When VO(C<sub>5</sub>H<sub>7</sub>O<sub>2</sub>)(H<sub>2</sub>O)<sub>3</sub>⁺ (aq) (distorted octahedral, doublet, ligand bound by 2 carbonyl O; ligand, in any protonation state: acetylacetonate) is calculated with ωB97M-V/SMD//B3LYP-D4 with no outer waters, the E<sub>HOMO</sub> is -9.284 eV, the LUMO eigenvalue (state may have diffuse character) is -0.157 eV, the solvation energy ΔE<sub>solv</sub> in implicit solvent is -281.7 kJ/mol and the dipole moment (origin at the center of mass) is 8.09 D.

When aqueous [Cu(CN)2(H2O)]⁻ (T-shaped, singlet, ligand bound by 2 C; ligand, in any protonation state: cyanide) is calculated with ωB97M-V/SMD//B3LYP-D4 with no outer waters, the E<sub>HOMO</sub> is -8.971 eV, the LUMO eigenvalue (state may have diffuse character) is 1.038 eV, the solvation energy ΔE<sub>solv</sub> in implicit solvent is -223.1 kJ/mol and the dipole moment (origin at the center of mass) is 6.51 D.

When [TeO<sub>2</sub>(C<sub>6</sub>H<sub>4</sub>O<sub>2</sub>)(OH)<sub>2</sub>]²⁻ dissolved in water (octahedral, singlet, ligand bound by 2 phenolic O; ligand, in any protonation state: catecholate) is calculated with ωB97M-V/SMD//B3LYP-D4 with no outer waters, the E<sub>HOMO</sub> is -7.759 eV, the LUMO eigenvalue (state may have diffuse character) is 0.173 eV, the solvation energy ΔE<sub>solv</sub> in implicit solvent is -860.9 kJ/mol and the dipole moment (origin at the center of mass) is 13.37 D.

We ran ωB97M-V/SMD//B3LYP-D4 with no outer waters on [Sn(C<sub>6</sub>H<sub>4</sub>O<sub>2</sub>)(OH)<sub>4</sub>]²⁻ dissolved in water (octahedral, singlet, ligand bound by 2 phenolic O; ligand, in any protonation state: catecholate) and found that its E<sub>HOMO</sub> is -7.310 eV, its LUMO eigenvalue (state may have diffuse character) is 0.655 eV, its solvation energy ΔE<sub>solv</sub> in implicit solvent is -814.4 kJ/mol and its dipole moment (origin at the center of mass) is 6.84 D.